Calculated properties

Q: What does GGA-PBEsol give for YSc8 in I4/mmm?
A: The lowest zone-centre optic mode frequency (negative when imaginary) is 117.0 cm^-1.

Q: What does GGA-PBEsol give for a (110)-oriented Pt$_{4}$AuCu surface in #123 (t$_{film}$ = 7.8 Å)?
A: The surface energy σ is 2.00 J m-2.